With PET-OMat-S (machine-learned potential), we obtain for Al4RhCo2 [R-3m] a cell volume per atom of 13.6 Å³/atom.
Calculations on C28H24N2O4Te4 [P-1] with HSE06+D3 yield a cell volume per atom of 11.8 Å³/atom.